DFT results

tetragonal LiCuSc$_{2}$Se$_{4}$ (lithium copper scandium selenide) [I$\bar{4}$2m] | DFT (r2SCAN) | static dielectric constant: 9
trigonal BaGaSb (barium gallium antimonide) [P3m1] | DFT (PBEsol) (remark: doubtful) | static dielectric constant: 31
orthorhombic MgHgZnS$_{3}$ (magnesium mercury zinc sulfide) [Imm2] | r2SCAN+D3(BJ)-ATM | static dielectric constant: 11
rhombohedral ScSb$_{3}$S$_{6}$ [R$\bar{3}$] | DFT (PBEsol) | static dielectric constant: 30